Calculated properties

gas-phase oxidative addition Ru(cymene) + H2S → RuH(cymene)(SH), cymene: p-cymene | PBE0-D3(BJ)//ωB97X-D3(BJ) (ωB97X-V for some structures) (remark: the same calculation in ωB97M-V missed its lab check on transition metals' reaction enthalpies) | reaction enthalpy at 298 K: -249.1 kJ/mol
the gas-phase ligand exchange InCl3 + In(CH3)3 → In(CH3)Cl2 + In(CH3)2Cl | CCSD(T)//ωB97X-D3(BJ) (remark: not checked against measurements) | reaction enthalpy at 298 K: -60.4 kJ/mol
gas-phase oxidative addition IrCp + CH3CH2I → Ir(C2H5)CpI | CCSD(T)//ωB97X-D3(BJ) (remark: the same calculation in ωB97M-V missed its lab check on transition metals' reaction enthalpies; strong spin-orbit coupling is left out) | reaction enthalpy at 298 K: -412.1 kJ/mol
CoCl2 + SiH2Cl2 → CoHCl + SiHCl3 (gas-phase ligand exchange) | CCSD(T)//ωB97X-D3(BJ) (remark: not checked against measurements) | reaction enthalpy at 298 K: 64.9 kJ/mol
TiHBr3 + AlH3 → TiH2Br2 + AlH2Br (gas-phase ligand exchange) | PBE0-D3(BJ)//ωB97X-D3(BJ) (remark: not checked against measurements) | reaction enthalpy at 298 K: 38.3 kJ/mol
gas-phase protolysis InCp + CH3C(O)OH → In(CH3C(O)O) + CpH | CCSD(T)//ωB97X-D3(BJ) | reaction enthalpy at 298 K: 5.9 kJ/mol
the gas-phase ligand exchange HfH3Cl + AlH3 → HfH4 + AlH2Cl | PBE0-D3(BJ)//ωB97X-D3(BJ) (remark: not checked against measurements) | reaction enthalpy at 298 K: 61.5 kJ/mol
oxidative addition RuH2(PF3)3(g) + SiH2Cl2(g) → RuH3(SiHCl2)(PF3)3(g) | PBE0-D3(BJ)//ωB97X-D3(BJ) (remark: the same calculation in ωB97M-V missed its lab check on transition metals' reaction enthalpies) | reaction enthalpy at 298 K: -142.4 kJ/mol
gas-phase conversion of Nb(NH2)3F2 to Nb(NH2)4F via protonolysis by NH3 with release of HF | r²SCAN-D4//ωB97X-D3(BJ) (remark: the same calculation in ωB97M-V missed its lab check on transition metals' reaction enthalpies) | reaction enthalpy at 298 K: 107.8 kJ/mol
gas-phase reaction of SiH3N(CH3)2 with CH3CH2OH giving SiH2(N(CH3)2)(OCH2CH3) and H2 | CCSD(T)//ωB97X-D3(BJ) | reaction enthalpy at 298 K: -106.7 kJ/mol
the gas-phase ligand exchange WBr5 + TiCl4 → WBr4Cl + TiBrCl3 | ωB97M-V//ωB97X-D3(BJ) (remark: not checked against measurements; strong spin-orbit coupling is left out) | reaction enthalpy at 298 K: -0.1 kJ/mol | Gibbs energy of reaction at 100 °C and 1 bar: -4.6 kJ/mol | Gibbs energy of reaction at 200 °C and 1 bar: -5.9 kJ/mol | Gibbs energy of reaction at 300 °C and 1 bar: -7.1 kJ/mol | Gibbs energy of reaction at 400 °C and 1 bar: -8.3 kJ/mol
the gas-phase ligand exchange TaH3Br2 + BH3 → TaH4Br + BH2Br | PW6B95-D3(BJ)//ωB97X-D3(BJ) (remark: not checked against measurements) | reaction enthalpy at 298 K: 116.4 kJ/mol
gas-phase reaction Hf(N(CH3)2)3Cp + Si(NH2)4 → Hf(N(CH3)2)2(NH2)Cp + Si(NH2)3(N(CH3)2), second reactant: a molecular model of an amino group; surface modeled: silicon nitride | r²SCAN-D4//ωB97X-D3(BJ) (remark: not checked against measurements) | reaction enthalpy at 298 K: 3.0 kJ/mol
gas-phase conversion of Ta(CH3)3Cl2 to Ta(CH3S)(CH3)3Cl via protonolysis by CH3SH with release of HCl | ωB97M-V//ωB97X-D3(BJ) (remark: this method missed its lab check on transition metals' reaction enthalpies) | reaction enthalpy at 298 K: 63.9 kJ/mol | Gibbs energy of reaction at 100 °C and 1 bar: 69.5 kJ/mol | Gibbs energy of reaction at 200 °C and 1 bar: 70.8 kJ/mol | Gibbs energy of reaction at 300 °C and 1 bar: 72.0 kJ/mol | Gibbs energy of reaction at 400 °C and 1 bar: 73.2 kJ/mol
gas-phase conversion of SiH2I2 to SiHI2NHC(CH3)3 via protonolysis by (CH3)3CNH2 with release of H2 | ωB97M-V//ωB97X-D3(BJ) | reaction enthalpy at 298 K: -61.9 kJ/mol | Gibbs energy of reaction at 100 °C and 1 bar: -40.7 kJ/mol | Gibbs energy of reaction at 200 °C and 1 bar: -34.6 kJ/mol | Gibbs energy of reaction at 300 °C and 1 bar: -28.7 kJ/mol | Gibbs energy of reaction at 400 °C and 1 bar: -23.0 kJ/mol
homogeneous gas-phase silylation step ZrF4 + Si2Cl6 → Zr(SiCl3)F3 + SiCl3F | CCSD(T)//ωB97X-D3(BJ) (remark: not checked against measurements; an atom bridges the metal and another atom in the product) | reaction enthalpy at 298 K: 69.5 kJ/mol
MoO2I2 + SiCl4 → MoO2ClI + SiCl3I (gas-phase ligand exchange) | CCSD(T)//ωB97X-D3(BJ) (remark: not checked against measurements) | reaction enthalpy at 298 K: 26.1 kJ/mol
the gas-phase protolysis GeCl2(NH2)2 + NH3 → GeCl(NH2)3 + HCl | ωB97M-V//ωB97X-D3(BJ) | reaction enthalpy at 298 K: 54.9 kJ/mol | Gibbs energy of reaction at 100 °C and 1 bar: 55.6 kJ/mol | Gibbs energy of reaction at 200 °C and 1 bar: 56.0 kJ/mol | Gibbs energy of reaction at 300 °C and 1 bar: 56.2 kJ/mol | Gibbs energy of reaction at 400 °C and 1 bar: 56.4 kJ/mol
gas-phase protolysis MoHCp(CO)3 + HI → MoHI(CO)3 + CpH | ωB97M-V//ωB97X-D3(BJ) (remark: this method missed its lab check on transition metals' reaction enthalpies) | reaction enthalpy at 298 K: 134.6 kJ/mol | Gibbs energy of reaction at 100 °C and 1 bar: 116.8 kJ/mol | Gibbs energy of reaction at 200 °C and 1 bar: 112.3 kJ/mol | Gibbs energy of reaction at 300 °C and 1 bar: 107.9 kJ/mol | Gibbs energy of reaction at 400 °C and 1 bar: 103.7 kJ/mol
formation of Mo(OH)Cl3I from MoOCl3 and HI via gas-phase addition | ωB97M-V//ωB97X-D3(BJ) (remark: not checked against measurements) | reaction enthalpy at 298 K: 8.9 kJ/mol | Gibbs energy of reaction at 100 °C and 1 bar: 65.1 kJ/mol | Gibbs energy of reaction at 200 °C and 1 bar: 80.1 kJ/mol | Gibbs energy of reaction at 300 °C and 1 bar: 95.0 kJ/mol | Gibbs energy of reaction at 400 °C and 1 bar: 109.7 kJ/mol
SiHCl3 + Ga(CH3)3 → SiCl3CH3 + GaH(CH3)2 (gas-phase ligand exchange) | PW6B95-D3(BJ)//ωB97X-D3(BJ) (remark: not checked against measurements) | reaction enthalpy at 298 K: -29.6 kJ/mol
gas-phase conversion of WH(O)F3 to WH2(O)F2 via protonolysis by H2 with release of HF | r²SCAN-D4//ωB97X-D3(BJ) (remark: the same calculation in ωB97M-V missed its lab check on transition metals' reaction enthalpies) | reaction enthalpy at 298 K: 126.2 kJ/mol
gas-phase abstraction Pt(CH3)2(cod) + Br → Pt(cyclo[CH2CH2CHCHCH2CHCHCH])(CH3)2 + HBr, cod: 1,5-cyclooctadiene | r²SCAN-D4//ωB97X-D3(BJ) (remark: the same calculation in ωB97M-V missed its lab check on transition metals' reaction enthalpies) | reaction enthalpy at 298 K: -14.4 kJ/mol
GaF3 + SiH2I2 → GaF2I + SiH2FI (gas-phase ligand exchange) | PBE0-D3(BJ)//ωB97X-D3(BJ) (remark: not checked against measurements) | reaction enthalpy at 298 K: -99.2 kJ/mol